Compound; Space group; Case; Functional; Remark; Result
interface of BaZrO3 with BaSnO3 on a (001) BaZrO3 substrate; -; -; a dielectric-dependent hybrid + SOC; this method failed a lab check: barrier for electrons; conduction band discontinuity ΔEc (positive if higher in BaSnO3) -2.61 eV
Cmc21 Zn2PN3(100) on I-42d CuInSe2(101); -; -; r²SCAN+rVV10 with HSE06 band edges; -; "valence band discontinuity ΔEv (positive if higher in Zn2PN3) -0.754 eV; conduction band discontinuity ΔEc (positive if higher in Zn2PN3) 2.72 eV"
ThAl; No. 63; partner: sapphire(0001); r²SCAN+rVV10; -; r2SCAN+rVV10 work of adhesion Wad with α-Al₂O₃(0001) 2.05 J m-2
SnF4(001) covered by LiF(100); -; -; r²SCAN+rVV10 with HSE06 band edges; -; "valence band discontinuity ΔEv (positive if higher in LiF) 3.42 eV; conduction band discontinuity ΔEc (positive if higher in LiF) 9.73 eV"
interface of Ga0.3125In0.6875As with In0.1875Al0.8125As0.6875Sb0.3125 on a (001) InP substrate; -; -; HSE06 + SOC; -; "conduction band discontinuity ΔEc (positive if higher in In0.1875Al0.8125As0.6875Sb0.3125) 1.06 eV; valence band discontinuity ΔEv (positive if higher in Ga0.3125In0.6875As) 0.0849 eV; theoretical band gap Eg of Ga0.3125In0.6875As 0.477 eV; theoretical band gap Eg of In0.1875Al0.8125As0.6875Sb0.3125 1.62 eV"
amorphous SiO2–HfO2 dielectric stack incorporating a layer of Be–Ta–O with cation fractions of 75% Be and 25% Ta; -; -; r²SCAN; a learned potential made the glass; "thickness increment Δt 1.65 Å; excess energy per cation over the crystalline oxide 0.479 eV"
MgCl2(0001) grown on Sr2NI(0001); -; -; r²SCAN+rVV10; -; "separation work 0.117 J m-2; shortest nearest-neighbor distance across the interface 3.69 Å; interfacial dipole 0.0688 eV"
Fm-3m AcH2(111) on P-3m1 MgBr2(0001); -; -; r²SCAN+rVV10 with HSE06 band edges; this method failed a lab check: a barrier's change between two metals on one substrate; "n-type SBH -0.128 eV; p-type SBH 5.59 eV"
Nb2PS; No. 44; -; r²SCAN; -; ΔHf -1.13 eV/atom
NbGa3(112) grown on hexagonal GaN(11-20); -; -; r²SCAN+rVV10; this method failed a lab check: work of separation; separation work 2.14 J m-2
CaIr2Be3; No. 191; -; GGA-PBEsol; -; "G 58 GPa; E-modulus 154 GPa"
cubic ZrO2(111) covered by MgCl2(0001); -; -; r²SCAN+rVV10 with HSE06 band edges; -; "valence band discontinuity ΔEv (positive if higher in MgCl2) -1.57 eV; conduction band discontinuity ΔEc (positive if higher in MgCl2) 0.436 eV"
P21/m Ta2Se3(10-1) on Pmc21 AlGaN2(010) [wurtzite (10-10)]; -; -; r²SCAN+rVV10; -; "shortest nearest-neighbor distance across the interface 2.83 Å; interfacial dipole -0.163 eV"
In2Se3(10-10) covered by MgCl2(0001); -; -; r²SCAN+rVV10 with HSE06 band edges; -; "valence band discontinuity ΔEv (positive if higher in MgCl2) -2.77 eV; conduction band discontinuity ΔEc (positive if higher in MgCl2) 2.37 eV"
Y3N2; No. 166; -; r²SCAN+rVV10 with HSE06's edges; -; "n-type Schottky barrier height on GaN(10−10) (r2SCAN+rVV10 with HSE06 band edges) 1.00 eV; p-type Schottky barrier height on GaN(10−10) (r2SCAN+rVV10 with HSE06 band edges) 2.25 eV"
SiGe(001)/TiGe2 interface; -; -; r²SCAN; -; specific interfacial energy 1.26 J m-2